| Formula | Case | Method | Remark | Stable charge state at the VBM of amorphous HfO2 [e] | q at EF = E_CBM of amorphous HfO2 [e] |
|---|---|---|---|---|---|
| substitutional aluminum (Al_Hf) near the interface in an amorphous HfO2-on-SiO2 stack, both layers amorphous | 0.2 Å deep in the a-HfO2 layer measured from interface 2, bonded to 7 O | HSE06 hybrid DFT | one site in one model; shallow levels aren't counted | 0.00 | -1 |
| an O vacancy near the interface of amorphous HfO2 on amorphous Al2O3 | 5.5 Å into the amorphous HfO2 from interface 1, at a site bonded to 3 Hf | TASK | one site in one model; shallow levels aren't counted; a lower structure may be missing | 2 | 0.00 |